Q: What does dielectric-dependent PBE0 give for amorphous Ta0.8Ge0.2O2.4 on 4H-SiC (remark: a learned potential made the glass)?
A: The computed insulator gap is 5.790 eV.

Q: What does dielectric-dependent PBE0 give for amorphous Si0.6Hf0.4O2 on GaN (remark: a learned potential made the glass)?
A: The computed insulator gap is 7.980 eV.

Q: What does dielectric-dependent PBE0 give for amorphous Ti0.9Ta0.1O2.05/molybdenum diselenide monolayer (remark: a learned potential made the glass; this method failed its lab check)?
A: The computed insulator gap is 4.654 eV.

Q: What does dielectric-dependent PBE0 give for amorphous Al0.5Sc0.5O0.91N0.39/4H-SiC (remark: a learned potential made the glass)?
A: The computed insulator gap is 4.887 eV.

Q: What does dielectric-dependent PBE0 give for amorphous B0.6Ba0.4O1.3/gallium nitride (remark: a learned potential made the glass)?
A: The computed insulator gap is 6.935 eV.

Q: What does dielectric-dependent PBE0 give for amorphous HfMgO3/4H-SiC (remark: a learned potential made the glass)?
A: The computed insulator gap is 6.166 eV.

Q: What does dielectric-dependent PBE0 give for amorphous Nb0.6Sc0.4O2.1/gallium nitride (remark: a learned potential made the glass)?
A: The computed insulator gap is 5.299 eV.

Task: estimate the dielectric-dependent PBE0 result for amorphous Si0.9Al0.1O1.42N0.35/gallium nitride (remark: a learned potential made the glass).
Answer: computed insulator gap 7.219 eV

Q: What does dielectric-dependent PBE0 give for amorphous Ti0.9Ba0.1O1.63N0.18/4H-SiC (remark: a learned potential made the glass)?
A: The computed insulator gap is 4.134 eV.

Q: What does dielectric-dependent PBE0 give for amorphous Be0.6Si0.4O1.4/gallium nitride (remark: a learned potential made the glass)?
A: The computed insulator gap is 8.683 eV.

Task: estimate the dielectric-dependent PBE0 result for amorphous La0.7Ba0.3O1.35 on Si (remark: a learned potential made the glass; this method failed its lab check).
Answer: computed insulator gap 4.658 eV

Task: estimate the dielectric-dependent PBE0 result for amorphous Hf0.9Ga0.1O1.42N0.35/gallium phosphide (remark: a learned potential made the glass; this method failed its lab check).
Answer: computed insulator gap 4.746 eV

Q: What does dielectric-dependent PBE0 give for amorphous Be0.7Zr0.3O1.3/gallium nitride (remark: a learned potential made the glass)?
A: The computed insulator gap is 6.551 eV.

Q: What does dielectric-dependent PBE0 give for amorphous Ta0.9Sc0.1O2.06N0.23 on GaN (remark: a learned potential made the glass)?
A: The computed insulator gap is 4.953 eV.

Task: estimate the dielectric-dependent PBE0 result for amorphous Be0.7La0.3O1.15/gallium nitride (remark: a learned potential made the glass).
Answer: computed insulator gap 6.578 eV

Task: estimate the dielectric-dependent PBE0 result for amorphous La0.9Ti0.1O1.55/4H-SiC (remark: a learned potential made the glass).
Answer: computed insulator gap 5.115 eV